DFT results

Rb3KCu2As2 (Pm) by HSE06 hybrid DFT → average distance from the As site to its 2 nearest neighbors 2.346 angstrom